WC run on AgAuPtZn (P4mm) finished: density of states N(E) averaged over approximately E_F ± 0.2 eV = 0.269 states/eV per atom, ⟨v_F⟩ = 10.17 10⁵ m/s
r2SCAN+SOC run on Al₇Ca₂Cd (P4mm) finished: density of states N(E) averaged over approximately E_F ± 0.2 eV = 0.201 states/eV per atom
DFT-r2SCAN run on Pb₃Si₂Sn₃ (P3m1), (0001) biaxial strain, ε_∥ = +1%, ε_⊥ = 0 finished: density of states N(E) averaged over approximately E_F ± 0.2 eV = 0.182 states/eV per atom, E(ε) − E(0) = 1.809 meV atom⁻¹, avg. in-plane stress (+ = tension) = 0.908 GPa
HISS run on BaRh2Sb2 (I4/mmm) finished: density of states N(E) averaged over approximately E_F ± 0.2 eV = 0.384 states/eV per atom, isotropic shear modulus μ (Hill approximation) = 39.47 GPa, isotropic Young's modulus in the Voigt–Reuss–Hill (VRH) scheme = 100.1 GPa, elastic stiffness constant C11 = 139.0 GPa, elastic stiffness constant C12 = 57.97 GPa, elastic stiffness constant C13 = 51.80 GPa